DFT results

AgSe2 [Pnnm] by r²SCAN => resistivity–mean free path product along the worst axis 18.2 ×10⁻¹⁶ Ω m²
Zn2NiIrO6 [P21/c] by r2SCAN+U => avg. Bader charge (Zn) 1.38 e, avg. Bader charge (Ni) 1.39 e, avg. Bader charge (Ir) 2.22 e, avg. Bader charge (O) -1.06 e
C3H5ClCu2N4S [C2/c] by r2SCAN+rVV10 => C46 -0.2 GPa
Ni2Sc2O7 [Fd-3m] by HSE => calculated energy gap 2.0 eV
KNaIrBr6 [P312] by r2SCAN+rVV10 => cell volume per atom 32 Å^3/atom
C16H14Br2N2O2 [P21/c] by r2SCAN+rVV10 => N 2p electron count per atom (filled states) 3.7, N 2p-band center vs. VBM (occupied states) -5.85 eV, Br 4p electron count per atom (filled states) 5.0, Br 4p-band center vs. VBM (occupied states) -2.29 eV
TaRhPt [Imm2] by r²SCAN => C44 155 GPa, C55 63.6 GPa, C66 144 GPa
KNH2SeO3 [P21/c] by r2SCAN+rVV10 => electron effective mass 0.60 mₑ
MoRu3 [Imm2] by r²SCAN => incompressibility 319 GPa
Tb3OsO7 [Cmcm] by r²SCAN => bulk/shear modulus ratio 1.77, longitudinal sound velocity vL 5.50 km s⁻¹, shear sound velocity 3.12 km s⁻¹, mean sound speed 3.47 km s⁻¹, Debye temperature TD 441 K, minimum lattice thermal conductivity 1.2 W/(m K)
CrFe2Ir [I4/mmm], iridium-193 Mössbauer spectra by r²SCAN => Ir isomer shift δ (vs. Ir metal) 1.24 mm/s
Sr3Pt2Bi4 [C2/m] by r2SCAN+rVV10 => strontium 4d density of states at the Fermi energy per eV per strontium atom 0.21, platinum 5d density of states at the Fermi energy per eV per platinum atom 0.28, bismuth 6s density of states at the Fermi energy per eV per bismuth atom 0.018, bismuth 6p density of states at the Fermi energy per eV per bismuth atom 0.36
Ag2PtF6 [P42/mnm] by r²SCAN => hull distance 0.0 meV/atom, cohesive energy Ec 3.31 eV/atom, ρ 6.19 g cm⁻³, SOC-corrected formation energy -1.464 eV/atom
La2Al3Si4 [Cmce] by r²SCAN => avg. Bader charge (La) 1.39 e, avg. Bader charge (Al) 1.49 e, avg. Bader charge (Si) -1.81 e
CaY3Au2 [Pmc21] by r²SCAN => avg. Bader charge (Ca) 1.31 e, avg. Bader charge (Y) 1.46 e, avg. Bader charge (Au) -2.85 e
KMgAuTe2 [Cmme] by r2SCAN+rVV10 shifted to the HSE06 gap => n∞ 2.45, clamped-ion dielectric permittivity ε(∞) 5.99, n at 589 nm 2.65, Δn (long-wavelength limit) 0.157, birefringence Δn at 589 nm 0.172, lowest photon energy with direct absorption coefficient α_dir ≥ 1 μm⁻¹ 2.96 eV